AgCoCl3 (Cmc2_1, no. 36)
functional: HISS
remark: not the ground state
magnetic moment: 0.60 μ_B/atom

WCrO4 (010) surface (Cmmm, no. 65), 10.0 Å thick
functional: r²SCAN
remark: not the ground state
magnetic moment: 0.60 μ_B/atom

CsCl-type uranium antimonide (110) surface, 10.4 Å thick
functional: PBEsol
magnetic moment: 1.46 μ_B/atom

FeCo4 (P-3m1)
functional: BEEF-vdW
magnetic moment: 1.73 μ_B/atom
measured: Fe0.2Co0.8 (alloy): saturation moment per atom 1.95 μB